Calculated properties

Calculations on cubic GeW3 (space group No. 223) with SevenNet-l3i5 (machine-learned potential) yield a heat of formation of 0.15 eV/atom. With PBEsol, we obtain for tetragonal Ga3RuSr (space group No. 107) a calculated band gap Eg of 0.00 eV. With r2SCAN, we obtain for orthorhombic AlCdInO4 (space group No. 74) an average distance between In and its 6 nearest neighbours of 2.161 Å. With HSE06, we obtain for cubic LaMg2 (space group No. 227) a lowest q = 0 optical phonon frequency ν_opt (minus sign if imaginary) of 53.32 cm⁻¹. Calculations on tetragonal MgNb2Ni3 (space group No. 123) (+1.6% biaxial strain in (001), no Poisson relaxation) with r2SCAN (remark: without LO-TO splitting) yield a top zone-centre optical mode of 272 cm⁻¹. Calculations on hexagonal AsC2SbTa4 (space group No. 187) with PBEsol yield a volume of 14.7 Å^3/atom. Calculations on tetragonal AsB5N4 (space group No. 82) with PBEsol yield a directionally averaged hole effective mass (harmonic mean) of 0.613 mₑ, a Voigt–Reuss–Hill shear modulus of 271.3 GPa, a modulus of elasticity (Hill average) of 622.0 GPa, a c11 of 621.6 GPa and a c12 of 104.7 GPa. With HSE12, we obtain for trigonal HfSSe3Ti (space group No. 156) (1 GPa) (remark: doubtful) a calculated band gap Eg of 0.62 eV.